| Compound | Space group | Functional | ρ_calc [g/cm3] | Decomposition energy (negative if stable) [meV/atom] | Atomisation energy per atom [eV atom⁻¹] | Electronic DOS g(E_F) [per eV per atom] |
|---|---|---|---|---|---|---|
| AgSn2As3 | Cc | r²SCAN+rVV10 | 5.75 | 39 | 3.22 | 0.01 |